LaNaK2F6 (P4/mcc) / vdW-DF-cx / calculated bandgap energy: 4.98 eV
CoTi4O8 (C2/m) / r²SCAN / calculated bandgap energy: 0.00 eV
Mg6SeS2Te3 (P31m), biaxial ε∥ = -0.5%, (0001) plane / r²SCAN0 / calculated bandgap energy: 3.44 eV
BiNa2Cs (Fm-3m) / r²SCAN / calculated bandgap energy: 0.66 eV
Ti2Cu3 (I4/mmm), -0.5% biaxial strain in the (001) plane / r²SCAN / calculated bandgap energy: 0.00 eV
Al5GaCo6 (Cmmm) / GGA-PBEsol / calculated bandgap energy: 0.00 eV
Al3NiRhPt (P4mm), uniaxial strain ε = -1.2% along [110] / HISS+SOC / calculated bandgap energy: 0.00 eV
NiCo2Mn (I-4m2) / LDA / calculated bandgap energy: 0.00 eV